Formula, Symmetry, System, Method, Remark, Result
F4 Ni1 Sr1, "Cmc21, No. 36", -, r²SCAN+U shifted to the HSE06 gap, -, direct absorption onset at α = 1 μm⁻¹ 6.47 eV; calculated absorption onset relative to the band gap 0.06 eV; direct absorption onset at α = 10 μm⁻¹ 6.99 eV; absorption coefficient at 589 nm from direct transitions 0.00 per μm; photovoltaic efficiency limit of a 0.5 μm film from direct optical transitions 0.0 %
Na5 O6 Tc1, "C2/m, No. 12", -, r2SCAN meta-GGA, -, energy above the convex hull 0.0 meV atom⁻¹; E_coh 4.13 eV per atom; crystallographic density D_x 3.64 g/cm³
Ni1 Sc2 Y1, "Pnma, No. 62", -, r2SCAN meta-GGA, -, formation energy per atom -0.23 eV per atom
F7 Li1 Sb2, "Pnma, No. 62", 121Sb Mössbauer resonance, r²SCAN+rVV10, -, Sb Mössbauer isomer shift with respect to InSb -6.47 mm/s; eQV_zz(Sb) 15.78 mm/s; principal component of the electric field gradient at the antimony site -36.0 ×10²¹ V/m²; EFG asymmetry parameter η at the Sb site 0.01
Cs4 La1 Pm3 Se8, "R-3m, No. 166", -, HSE06 hybrid DFT, 4f levels left out, calculated electronic band gap 2.64 eV
C3 Cl2 La3, "P21/c, No. 14", -, r2SCAN meta-GGA, -, 46 component of the elastic stiffness tensor in Voigt notation -7.9 GPa
Mg1 O8 Ru2 Tl1, "C2/m, No. 12", -, r2SCAN meta-GGA, -, thallium 6s occupation number per atom 1.9; E_F-referenced center of mass of the occupied Tl 6s partial DOS -3.71 eV; thallium 6p occupation number per atom 0.4; E_F-referenced center of mass of the occupied Tl 6p partial DOS -4.66 eV; ruthenium 4d occupation number per atom 5.3; E_F-referenced center of mass of the occupied Ru 4d partial DOS -6.43 eV
Cu1 Hf1 In1 Rh1, "F-43m, No. 216", -, r2SCAN meta-GGA, -, Fermi-level density of states 0.55 per eV per atom